Crystal & Symmetry & System & Functional & Result \\
\hline
Cu2CoS3 & Pmmn & - & DFT-PBEsol & electronic DOS in a window of about ±0.4 eV centered on the Fermi energy 0.665 states/eV per atom \\
C$_{5}$FeSe$_{5}$ & C2/c & biaxially strained by -1% in the (100) plane & DD-RSH-CAM & theoretical direct gap E$_{g}$,dir 2.917 eV \\